h-boron nitride (P6_3/mmc, no. 194), boron–beryllium defect pair (B_N–Be_B), at the measured lattice, charge 0, spin 1/2, about Cs symmetry, nucleus: B with 2 N at 1.41 to 1.47 Å and 1 B at 1.59 Å, 1.59 Å from the atom with the most spin, mean of 2 alike
functional: hybrid DFT (HSE06)
remark: in a test radical the isotropic part was over 25% off the all-electron value
isotropic ¹¹B hyperfine coupling a: -22.6 MHz
axial ¹¹B hyperfine coupling b (A∥ = a + 2b): 3.40 MHz